AuIr3O8 (Cmmm) by DFT-r2SCAN -> volume 11.0 A^3/atom
In7AlO12 (P42/nmc) by DFT-HSE06 -> calculated min. direct gap 2.55 eV
Lu2HfO5 (Cmcm) by PBE0 (remark: without LO-TO splitting) -> highest optical phonon frequency at Γ 734 cm^-1
Cu2AuTaTe4 (P-42m) by r2SCAN+rVV10 -> calculated min. direct gap 1.61 eV
Bi3Nb3TeO14 (R3) by DFT-r2SCAN -> net magnetic moment μ 0.00 μ_B/atom
In5O2 (P-3m1), spin-orbit: if heavy by isotropic Eliashberg theory in r2SCAN -> superconducting Tc within the isotropic approximation to Eliashberg theory 4.8 K
CsMoBr4 (P2/m) by DFT-r2SCAN -> E_f -1.25 eV atom⁻¹
Cu3GeS4 (Pmn21) by DFT-HSE06 -> calculated VBM–CBM gap 0.00 eV
Li3Pd2CuH9 (P4/mmm) by DFT-r2SCAN -> volume 8.1 A^3/atom
RbHg3Cd3GeAs3S12 (R3) by DFT-r2SCAN -> bulk modulus 27 GPa
MgAuSeI (Pmc21) by HSEsol (remark: without LO-TO splitting) -> highest optical phonon frequency at Γ 297 cm^-1
HgZn2Sb3 (Pbca) by DFT-r2SCAN -> volume 26.1 A^3/atom
TiVO4 (I41md) by r2SCAN+U -> volume 10.1 A^3/atom
Ti6CN5 (C2/m) by DFT-r2SCAN -> E_f -1.81 eV atom⁻¹
Ca2CuNi2V3O12 (C2/c) by r2SCAN+U -> volume 11.8 A^3/atom
Sr4PdH3O3 (I4mm) by r2SCAN+rVV10 -> G-modulus 42 GPa, elastic modulus 107 GPa
LiSr6Al6SbO18 (R-3) by DFT-r2SCAN -> calculated min. direct gap 4.54 eV
PtGa2GeS4 (P1), temperature: 300 by Boltzmann equation in PET-MAD, on a structure that the potential relaxed and DFT didn't -> MLIP-BTE ⟨κ_lat⟩ at room temperature 10.84 W m⁻¹ K⁻¹, MLIP-BTE lattice thermal conductivity κL in the best-conducting direction at room temperature 12.72 W m⁻¹ K⁻¹, min. principal κL (300 K, BTE, MLIP) 9.08 W m⁻¹ K⁻¹, MLIP-based Boltzmann-transport lattice thermal conductivity anisotropy (highest/lowest direction) at room temperature 1.40, isotopically pure mean κL at room temperature (MLIP, BTE) 10.98 W m⁻¹ K⁻¹, phonon ⟨Γ/ω⟩ at room temperature (MLIP, BTE) 0.80 %
PaTe5 (Cmcm) by r2SCAN+rVV10 -> E_f -0.51 eV atom⁻¹
LaCu7O12 (Im-3) by r2SCAN+U -> 4-phonon to total scattering rate ratio τ_4ph⁻¹/τ_tot⁻¹ for heat-carrying modes (phonon BTE, r2SCAN+U, 300 K) 3.0 %
Dy7S6F9 (C2/m), non-spin-polarized by r2SCAN+rVV10 (remark: 4f levels left out) -> calculated min. direct gap 1.70 eV
CrFeNi2B4 (Pmm2) by DFT-r2SCAN -> net magnetic moment μ 0.00 μ_B/atom
MgGa2O4 (P4122), (110) surface by DFT-r2SCAN -> surface formation energy 1.35 J m⁻²
MgWSiO6 (P312) by DFT-r2SCAN -> density 6.57 g/cm3, ΔE vs. competing phases 193 meV/atom, atomization energy per atom 6.07 eV atom⁻¹
LiAl(N3)N (Pmn21) by r2SCAN+rVV10 -> E_f -0.61 eV atom⁻¹
AgPd2Al5O10H2 (R-3m) by DFT-r2SCAN -> E_f -2.31 eV atom⁻¹
LiCaN (Pna21), temperature: 300 by Boltzmann equation in PET-MAD, on a structure that the potential relaxed and DFT didn't -> relative coherence contribution to the lattice thermal conductivity at room temperature (BTE, machine-learned potential) 27.29 %, τ_4ph⁻¹/τ_tot⁻¹ for heat-carrying phonons at room temperature (machine-learned potential, Boltzmann equation) 8.7 %, phonon MFP at 50% of cumulative κL at room temperature from the Boltzmann transport equation with an MLIP 14.7 nm, a-axis lattice thermal conductivity at room temperature (BTE, machine-learned potential) 1.71 W m⁻¹ K⁻¹, b-axis lattice thermal conductivity at room temperature (machine-learned interatomic potential, phonon BTE) 2.86 W m⁻¹ K⁻¹, κL,c(300 K) from MLIP + phonon BTE 2.50 W m⁻¹ K⁻¹
K2Cu3(SeO3)4 (P-1) by r2SCAN+U -> volume 16.4 A^3/atom
Ge3N4 (P31c), (10-11) surface by DFT-r2SCAN -> surface formation energy 1.93 J m⁻²
Sc6Au5 (Immm), (101) surface by DFT-r2SCAN -> surface formation energy 1.29 J m⁻²
NaAuGa2S4 (Cm) by r2SCANh -> calculated VBM–CBM gap 3.31 eV
Ag3TaO4 (P4122) by r2SCANh -> calculated VBM–CBM gap 2.03 eV